Computed values

vdW-DF2 run on TaTiW4 (space group C2/m), +1.6% strain applied along the [010] axis finished: electronic DOS in a window of about ±0.2 eV centered on the Fermi energy = 0.689 states/eV per atom
GAM run on TiSi3NbC5 (space group P3m1), -0.5% strain applied along the [0001] axis finished: electronic DOS in a window of about ±0.2 eV centered on the Fermi energy = 0.304 states/eV per atom, energy difference ΔE with respect to the unstrained lattice = 0.391 meV per atom, uniaxial stress (tension positive) = -1.692 GPa
HSE06 run on Ru4IrNi (space group P3m1) finished: electronic DOS in a window of about ±0.2 eV centered on the Fermi energy = 0.655 states/eV per atom
HSEsol run on Fe3CoMn2 (space group C2/m) finished: electronic DOS in a window of about ±0.2 eV centered on the Fermi energy = 0.396 states/eV per atom, DOS spin polarization near EF = -48.85 %, largest local spin magnetic moment μ_spin = 3.519 μ_B
PBEsol run on YGaSnSi (space group P4/mmm), +3% biaxial strain in the (110) plane, other dimensions held finished: electronic DOS in a window of about ±0.2 eV centered on the Fermi energy = 0.428 states/eV per atom, energy difference ΔE with respect to the unstrained lattice = 17.83 meV per atom, mean biaxial stress (tension positive) = 4.379 GPa
LDA run on Pt2Ni3Pb4 (space group P3m1), -2.25% biaxial strain in the (0001) plane finished: electronic DOS in a window of about ±0.2 eV centered on the Fermi energy = 0.542 states/eV per atom
WC run on AuAgIn2 (space group P3m1) finished: electronic DOS in a window of about ±0.2 eV centered on the Fermi energy = 0.389 states/eV per atom, Fermi velocity averaged over the Fermi surface = 8.053 10⁵ m/s
PBEsol run on A15 Cr3Ir, ε_biax = -1.5% in the (001) plane finished: electronic DOS in a window of about ±0.2 eV centered on the Fermi energy = 1.437 states/eV per atom, energy difference ΔE with respect to the unstrained lattice = 10.56 meV per atom, mean biaxial stress (tension positive) = -8.857 GPa
LDA (VWN) run on Ag2SnSbTe4 (space group P2/m) finished: electronic DOS in a window of about ±0.2 eV centered on the Fermi energy = 0.286 states/eV per atom
rev-vdW-DF2 run on V6RhPd (space group Pm-3) finished: electronic DOS in a window of about ±0.2 eV centered on the Fermi energy = 1.176 states/eV per atom
optB88-vdW run on Mn4FePtNi4 (space group P4mm), ε_biax = -0.8% in the (001) plane finished: electronic DOS in a window of about ±0.2 eV centered on the Fermi energy = 0.867 states/eV per atom, DOS spin polarization near EF = -31.91 %, largest local spin magnetic moment μ_spin = 3.388 μ_B
HSE06 run on Ta5Cr3 (space group P4/mmm), cell parameters taken from Ta5Mo3 finished: electronic DOS in a window of about ±0.2 eV centered on the Fermi energy = 0.939 states/eV per atom
HSE06 run on V2WSi6 (space group C222), +1% strain applied along the [001] axis finished: electronic DOS in a window of about ±0.2 eV centered on the Fermi energy = 0.270 states/eV per atom, energy difference ΔE with respect to the unstrained lattice = 1.949 meV per atom, uniaxial stress (tension positive) = 4.558 GPa
PBEsol run on MgPd2Ag (space group F-43m) finished: electronic DOS in a window of about ±0.2 eV centered on the Fermi energy = 0.338 states/eV per atom, Fermi velocity averaged over the Fermi surface = 7.556 10⁵ m/s, energy per atom referenced to the P4/mmm structure = 88.00 meV per atom
r2SCAN run on LaAu2Li2 (space group I4/mmm) finished: electronic DOS in a window of about ±0.2 eV centered on the Fermi energy = 0.454 states/eV per atom, Hill-averaged shear modulus GH = 19.57 GPa, E_Hill = 52.18 GPa, elastic stiffness c11 = 74.23 GPa, elastic stiffness c12 = 50.76 GPa, elastic stiffness c13 = 37.37 GPa
rev-vdW-DF2 run on TiPt2S2Se4 (space group P-3m1), ε_biax = -1% in the (0001) plane finished: electronic DOS in a window of about ±0.2 eV centered on the Fermi energy = 0.330 states/eV per atom, energy difference ΔE with respect to the unstrained lattice = 1.984 meV per atom, mean biaxial stress (tension positive) = -1.487 GPa